Calculated properties

Within r2SCAN+rVV10, hydroxylated monoclinic HfO2 (001) surface with 7.6 bridging OH/nm², after uptake of 0.9 HCl/nm² (periodic surface cell, 1.05 nm² in area) (remark: from a provisional projection) is found to have an average O-Hf back-bond ICOHP after surface modification (unbroken bonds, surface O with 1 added H) of -3.73 eV.
H interstitial near the interface of SiO2 and Si0.5Ge0.5(001) strained to Si (within amorphous SiO2, 0.6 Å off interface 1, attached to 2 Si in charge state q = +1, to 1 Si in charge state q = -1) was studied in HSE06 (remark: one site in one model; shallow levels aren't counted; its rebonding leaves an atom further out short of a bond), where its preferred charge state in the p-type limit (Fermi level at the Si0.5Ge0.5 VBM) equals 1 e and its thermodynamically stable charge state at EF = E_CBM in Si0.5Ge0.5 equals -1 e.
The gallium-zirconium pair (Ga_Si–Zr_Si) in α-quartz silica (charge 0, spin 1/2, about C1 symmetry, nucleus: Zr with 4 O at 1.90 to 2.05 Å, part of the defect, 2.05 Å from the atom with the most spin) was studied in PBEsol on HSE06 geometries (remark: HSE06, which gave the structure, may spread the hole too far), where its ⁹¹Zr nuclear quadrupole coupling constant (NQCC) equals 18.4 MHz and its Voronoi spin population of the atom equals -0.005 electrons.
Randomly placed Sn atoms on Si sites in NiSi (Pnma) (3.1 per 100 lattice sites, or 6% of the Si sites) was studied in LDA on PBEsol geometries, where its g(EF), electronic density of states per atom at the Fermi level equals 0.27 states/(eV atom).
Within HSE06, F_i point defect near the interface of a-Al2O3 on a-InGaZnO4 (0.2 Å into the amorphous Al2O3 from interface 1, bonded to 2 Al at charge +1, bonded to 3 Al at charge -1, Fermi level at the VBM of amorphous InGaZnO4, against F2 molecules) (remark: one site in one model; not checked against measurements) is found to have a defect formation energy in charge state -1 of -0.05 eV.
A Ga atom (bonded to 4 O; 3.67 Å from the defect) at an O vacancy (charge 0; the missing O was bonded to 2 Ga and 1 Zn; nearest metals Ga at 1.5 Å, Ga at 1.7 Å, Zn at 2.6 Å, Zn at 3.2 Å and Ga at 3.6 Å) in gallium zinc oxide (amorphous, 2 Ga per 1 Zn) was studied in LAK on r2SCAN geometries (remark: such values missed their lab check; a learned potential made the glass), where its ⁷¹Ga quadrupolar coupling constant C_Q equals 11.5 MHz.
Within r2SCAN on r2SCAN+rVV10 geometries, a Br atom (bonded to Si of the surface) of reacted HBr (split into Br (on Si) and H (on N)) on pristine (10-10) facet of β-phase Si3N4 (coverage = 0.76/nm2) (remark: other products may be lower) is found to have a Bader atomic charge q(Br) in the electronic ground state of -0.71 e, an atoms-in-molecules (AIM) charge on Br with the core vacancy present and its charge counted of 0.07 e and an increase in the adsorbate's Bader electron population with the core hole (an overestimate of the charge transfer) of 0.22.
P on Si's site with added H near the interface of Si2N2O on Si(001) (3.5 Å into the Si from interface 1) was studied in HISS (remark: one site in one model; shallow levels aren't counted), where its most stable defect charge state with the Fermi energy at the top of the silicon valence band equals 2 e and its equilibrium defect charge for the Fermi level at EC of Si equals 1 e.
the reaction of the HF2⁻ anion with InF2(H2O)–OIn(OH)2(H2O) (model compound for In2O3) that cleaves the In–O linkage in water (microsolvated by 3 extra waters, 1 mol/L etchant, metal binds the entering ligand first) was studied in ωB97M-V/C-PCM//B3LYP-D4 (remark: this method missed its lab check; the metal has fewer neighbors than in many solids, so may react far more easily than its film; the metal may hold too few waters; ωB97M-V's barriers on metals are below measured ones; forms with a further bridge, which can be much lower, were left out), where its Gibbs energy of activation at 25 °C taken as the largest increase from the reactants or any preceding minimum equals 51.4 kJ/mol and its log10 of the Eyring rate constant per bond (s⁻¹) at 25 °C and 1 M etchant equals 3.8.
Within r2SCAN on HSE06 geometries, the nitrogen-yttrium pair (N_O–Y_Ti) in anatase (titanium dioxide) (charge +1, spin 1/2, about Cs symmetry, nucleus: O with 3 Ti at 1.91 to 1.99 Å, 2.7 Å from the atom with the most spin, mean of 2 alike) is found to have a Voronoi spin population of the atom of 0.018 electrons.
Substitutional cobalt on the titanium site (Co_Ti) in tetragonal strontium titanate (No. 140) (charge +1, spin 1, about C1 symmetry, nucleus: Sr with 12 O at 2.66 to 2.87 Å, 3.33 Å from the atom with the most spin, mean of 3 alike) was studied in r2SCAN on HSE06 geometries (remark: a lower, rearranged state exists; some of the distortion may be the host's own), where its CQ(⁸⁷Sr) equals 6.20 MHz and its Voronoi spin population of the atom equals 0.002 electrons.
An O atom (bonded to 2 In and 2 Zn; 2.75 Å from the defect) at an O vacancy (charge +2; the missing O was bonded to 4 In; nearest metals In at 2.3 Å, In at 2.4 Å, In at 2.4 Å, Zn at 2.8 Å and In at 3.3 Å) in amorphous In-Ga-Zn oxide (In:Ga:Zn = 1:1:2) was studied in r2SCAN (remark: not checked against measurements; a learned potential made the glass; includes a lasting rearrangement of the glass; without the cell's charged background, about 0.2 eV higher per unit of positive charge; with the core hole its sign may differ), where its O 1s binding energy shift in the initial-state approximation, relative to the O mean in the pristine film equals -0.08 eV and its O 1s binding energy shift without final-state effects, relative to the same atom in the absence of the defect equals 0.29 eV.
a Si vacancy with added 3 H near the interface of Si3N4 on Si(001) (3.8 Å into the Si from interface 1) was studied in r2SCAN (remark: one site in one model; the defect moves or rebonds away from this site; includes a wider rearrangement of the stack; not checked against measurements), where its binding energy (positive if bound) relative to 3 separate atoms of interstitial H 8.5 Å into the Si (Fermi level at the CBM of Si) equals 5.96 eV.
Within rev-vdW-DF2, the reaction Ti(N(CH3)2)2Cl2* → Ti(N(CH3)2)2Cl* + Cl* on Al-terminated γ-TiAl(110) precovered with 3.7 CH3CH(CH2)CH3 per nm² (1.37 nm² cell) (remark: the surface itself rearranges; the layer rearranges into a higher form than its reference, and a lower one may exist; may include a further rebuilding of the surface; getting through the layer probably has a higher barrier) is found to have a d(Ti–Cl) at the transition state for the bond being cleaved of 3.12 Å, a ν_imag of the transition state (magnitude, slab frozen) of 40 cm^-1, a transition-state net Bader charge of the adsorbate of -1.29 e and a ΔE_ZPE‡ for the forward reaction of 0.06 eV.
Within one-shot HSE06 on r2SCAN+rVV10 orbitals and geometries, a free-standing (010) film of 10 cation layers cut from θ (C2/m) Al2O3 (indexed on a 11.8 × 2.9 × 5.6 Å cell, with 3 HF taken up on each face per 64 Å² cell) (remark: this method missed its lab check; sensitive to the arrangement of H; the k-mesh can miss a band edge) is found to have an ionisation energy from the bulk band edge (mean of both faces) of 9.12 eV.
An H atom (of a hydroxyl; nearest O at 0.985 and 1.76 Å; its O has Ga at 1.89 Å (which has 4 O), Ga at 2.05 Å (5 O)) at interstitial H (charge -1; as a hydroxyl; nearest metals Ga at 2.3 Å, Ga at 2.3 Å, Ga at 2.4 Å, Ga at 2.5 Å and Ga at 2.9 Å) in amorphous Ga2O3 was studied in r2SCAN (remark: such values missed their lab check, which had only other elements; a learned potential made the glass; metals trap two of the electrons; includes a lasting rearrangement of the glass), where its nuclear quadrupole coupling constant C_Q of ²H equals 0.223 MHz and its EFG asymmetry parameter η equals 0.12.